- cubic ordered Mg$_{0.75}$Cd$_{0.25}$Te in P$\bar{4}$3m, Fe$_{\mathrm{Mg}}$, an ordered alloy: DFT-HSE06 (remark: this method missed its lab check) most positive stable charge state 1 e, lowest stable charge state -1 e
- substitutional Rh at the Nb site 0.7 Å below the Si-terminated NbSi$_2$(10$\bar{1}$2) surface: rev-vdW-DF2 (remark: this method missed its lab check on pure metals) E$_f$(Rh_Nb) with respect to solid Rh and Nb -0.29 eV, seg. energy (ref. like site at depth 4.1 Å, negative favors this site) -1.18 eV